DFT results

W adatom on a free-standing 1H-MoS2 monolayer with a nearest-neighbour S divacancy in the top layer, adsorbed from below; r²SCAN+rVV10; q_Bader(W): 1.07 e; Hirshfeld-partitioned spin magnetization on W: 1.24 μ_B; total magnetic moment: 2 μ_B; minimum W–S separation: 2.20 Å; minimum W–Mo separation: 2.41 Å